Within DFT-PBEsol, ordered Ga0.8Al0.2P (space group R3m) (+0.8% (0001) biaxial strain) is found to have a V/N of 20.4 Å3/atom. ordered GaAs0.2Sb0.8 (space group I-4) was studied in DFT-r2SCAN, where its calculated band gap equals 0.45 eV. Experimentally, GaAs0.2Sb0.8 (alloy, F-43m) has a band gap of 0.68 eV (polycrystal, 300 K, optical). Within HSE06+D3, C18H10Cl2O2Te2 (space group P-1) is found to have a calculated band gap of 1.56 eV. Na2HgSnS2Te2 (space group Fmm2) ([001] axis strained uniaxially by +1.5%) was studied in PET-MAD-S 1.6 (machine-learned potential), where its V/N equals 32.6 Å3/atom. Na2TiWN4 (space group I-4) was studied in DFT-r2SCAN, where its G_H equals 38.07 GPa, its Young's modulus E in the Hill approximation equals 97.62 GPa, its second-order elastic constant C11 equals 132.2 GPa, its second-order elastic constant C12 equals 36.44 GPa and its second-order elastic constant C13 equals 59.83 GPa. FePtPd2 (space group P3m1) (parallel spins) was studied in MS-B86bl, where its V/N equals 14.2 Å3/atom. Within DFT (LDA), Ta2Pd2AlIn (space group P-4m2) (remark: doubtful: the gap is so narrow that the bands may be inverted) is found to have an electron band mass of 0.25 mₑ. Within rSCAN, Ba2Cu2PAs (space group P-6m2) is found to have a formation energy per atom of -0.86 eV per atom. Within MACE-MPA-0 (machine-learned potential), IrRu7 (space group Fm-3m) is found to have a G_H of 228.6 GPa, a Young's modulus E in the Hill approximation of 560.4 GPa, a second-order elastic constant C11 of 563.2 GPa, a second-order elastic constant C12 of 229.2 GPa, a second-order elastic constant C44 of 282.2 GPa and a ν (Hill average) of 0.226. Within DFT-PBEsol, Au8Ag3 (space group C2/m) (-1.5% (001) biaxial strain) is found to have a near-Fermi-level density of states (DOS, window half-width ≈ 0.4 eV) of 0.272 states/eV per atom, a strain energy of 3.334 meV atom⁻¹ and a mean in-plane stress σ_∥ (positive = tensile) of -2.051 GPa. Within DFT-PBEsol, Hf4MnCu (space group P4/mmm) ([100] axis strained uniaxially by -1%) is found to have a near-Fermi-level density of states (DOS, window half-width ≈ 0.2 eV) of 1.274 states/eV per atom, a spin polarization near the Fermi level of -18.77 %, a max. atomic spin moment m_s of 0.341 Bohr magnetons, a strain energy of 0.890 meV atom⁻¹ and a stress along the uniaxial loading direction (positive for tension) of -1.647 GPa. Within PET-OMAD-S (machine-learned potential), BaPd2Si (space group P63/mmc) is found to have a compression modulus of 67 GPa. As2Te5 (space group C2/m) was studied in r2SCAN+D3(BJ), where its near-Fermi-level density of states (DOS, window half-width ≈ 0.2 eV) equals 0.082 states/eV per atom. Within MACE-MPA-0 (machine-learned potential), Co4Ga (space group I4/m) (-2.4% biaxial strain in the (001) plane) is found to have a strain energy of 9.815 meV atom⁻¹ and a mean in-plane stress σ_∥ (positive = tensile) of -6.141 GPa. MgNb2S4 (space group Pnnm) was studied in DFT-r2SCAN, where its formation energy per atom equals -1.46 eV per atom. Sc4SiSe3 (space group Cmmm) was studied in DFT-HSE06, where its compression modulus equals 85 GPa.